Experimentally, unstrained LiF (rock-salt, Fm-3m) has a band gap of 14.0 eV (approximate). According to DFT (PBE), wurtzite LiF [P63mc] (+2% biaxial strain in the (11-20) plane) has a computed bandgap of 7.7 eV.
According to DFT (PBEsol), AuIn2Sn2 [I4/mmm] has a density of 9.195 g/cm^3, a mean NN distance of 3.111 angstrom, an a of 3.292 angstrom, a c-axis lattice parameter of 22.12 angstrom and an average distance from the Au site to its 12 nearest neighbors of 3.091 angstrom.
At the GFN1-xTB (tight binding) level, Ga3P2As [P3m1] shows a C44 of 31.87 GPa.
According to DFT (PBEsol), SnSi3O8 [Cmmm] (keeping the GeSi3O8 lattice) has a harmonic average of the effective mass of holes over crystal directions of 1.260 m_e.